First-principles data

Q: What does rev-vdW-DF2 give for α-titanium trichloride?
A: The density of states within about 0.2 eV of the Fermi energy is 0.680 states/eV per atom, the spin polarization near the Fermi level is 99.88 % and the max. atomic spin moment ms is 0.834 μB.

Q: What does HSE06 give for In2 Ir1 (I4/mcm, #140)?
A: The density of states within about 0.2 eV of the Fermi energy is 0.376 states/eV per atom.

Q: What does r2SCAN give for a Ca5 Ga1 Zn4(101) slab (P4/mmm, #123) (thickness t = 10.6 Å)?
A: The density of states within about 0.2 eV of the Fermi energy is 0.536 states/eV per atom.

Task: estimate the PBEsol result for an As2 S1 Sc6(110) slab (C2/m, #12) (thickness t = 7.0 Å).
Answer: density of states within about 0.2 eV of the Fermi energy 1.446 states/eV per atom

Q: What does r2SCAN give for a Hf1 Mg1 Zn2(110) slab (Fm-3m, #225) (thickness t = 9.1 Å) (remark: doubtful)?
A: The density of states within about 0.2 eV of the Fermi energy is 0.559 states/eV per atom.

Q: What does HISS give for In2 N1 Sc6 (Fm-3m, #225)?
A: The density of states within about 0.2 eV of the Fermi energy is 0.865 states/eV per atom.

Q: What does PBEsol give for a Mo1 Ti4(100) slab (I4/m, #87) (thickness t = 3.6 Å)?
A: The density of states within about 0.2 eV of the Fermi energy is 2.102 states/eV per atom.

Q: What does HSEsol give for the (11-20) surface of Ba3Sr (P-6m2) (8.6 Å film) (remark: doubtful)?
A: The density of states within about 0.2 eV of the Fermi energy is 1.117 states/eV per atom.

Q: What does r2SCAN give for an As1 S2 Y3(10-10) slab (P-3m1, #164) (thickness t = 13.6 Å)?
A: The density of states within about 0.2 eV of the Fermi energy is 0.377 states/eV per atom.

Q: What does PBEsol give for a Ca1 Hg2(11-20) slab (P6/mmm, #191) (thickness t = 12.2 Å) (remark: doubtful)?
A: The density of states within about 0.2 eV of the Fermi energy is 0.644 states/eV per atom.

Task: estimate the PBEsol result for Co1 Ni1 Te4 (C2/m, #12).
Answer: density of states within about 0.2 eV of the Fermi energy 0.478 states/eV per atom

Task: estimate the vdW-DF3-opt1 result for a C2 V3(010) slab (Cmcm, #63) (thickness t = 18.6 Å).
Answer: density of states within about 0.2 eV of the Fermi energy 0.579 states/eV per atom

Q: What does PBEsol give for Co1 Mg2 Sc2 (I4/mmm, #139)?
A: The density of states within about 0.2 eV of the Fermi energy is 0.595 states/eV per atom, the spin polarization near the Fermi level is 0.17 % and the max. atomic spin moment ms is 0.671 μB.

Task: estimate the HSE06 result for the (100) surface of Nb2W8Mo (C2/m) (15.6 Å film).
Answer: density of states within about 0.2 eV of the Fermi energy 0.457 states/eV per atom

Task: estimate the BLYP result for Au3 Cu1 Mg4 (R-3m, #166).
Answer: density of states within about 0.2 eV of the Fermi energy 0.280 states/eV per atom

Task: estimate the OFR2 result for the (100) surface of SrPdIn4 (P21/m) (8.8 Å film).
Answer: density of states within about 0.2 eV of the Fermi energy 0.580 states/eV per atom

Q: What does PBEsol give for a Ba2 O6 Re1 Sr1(010) slab (C2/m, #12) (thickness t = 8.9 Å) (remark: doubtful: the average over energy may be far from the value at the Fermi level itself, and can even change the other way)?
A: The density of states within about 0.2 eV of the Fermi energy is 0.488 states/eV per atom.

Task: estimate the r2SCAN result for a (110) thin film of Ir1 Nb2 Pd1 (approx. thickness 8 Å, Ti instead of the outermost Nb).
Answer: density of states within about 0.2 eV of the Fermi energy 0.760 states/eV per atom

Q: What does r²SCAN+SOC give for the (100) surface of HfZr5N5 (C2/m) (9.6 Å film) (remark: doubtful)?
A: The density of states within about 0.2 eV of the Fermi energy is 0.459 states/eV per atom.

Q: What does LDA give for a (001) thin film of Cu1 In2 La1 (around 11 Å in thickness, indices relative to the ordered structure's axes, outermost In exchanged for Ga)?
A: The density of states within about 0.2 eV of the Fermi energy is 0.685 states/eV per atom.

Task: estimate the PBEsol result for Mg2Rh2Al (P4/mbm).
Answer: density of states within about 0.2 eV of the Fermi energy 0.268 states/eV per atom, Voigt–Reuss–Hill shear modulus 52.40 GPa, Young's modulus E in the Hill approximation 136.4 GPa, elastic constant C11 197.7 GPa, elastic constant C12 130.2 GPa and elastic constant C13 64.11 GPa

Q: What does PBEsol give for ScMnSi (P4/nmm)?
A: The density of states within about 0.2 eV of the Fermi energy is 0.793 states/eV per atom, the spin polarization near the Fermi level is -18.18 %, the Voigt–Reuss–Hill shear modulus is 62.55 GPa, the Young's modulus E in the Hill approximation is 159.9 GPa, the elastic constant C11 is 162.4 GPa and the elastic constant C12 is 115.0 GPa.

Q: What does PBEsol give for a Ge2 Rh2 Tb1(100) slab (I4/mmm, #139) (thickness t = 8.2 Å)?
A: The density of states within about 0.2 eV of the Fermi energy is 1.868 states/eV per atom, the spin polarization near the Fermi level is -71.13 % and the max. atomic spin moment ms is 5.825 μB.

Q: What does mBEEF give for a sheet of TaW2S3Se3 (Cm) (2 layers)?
A: The density of states within about 0.2 eV of the Fermi energy is 0.343 states/eV per atom.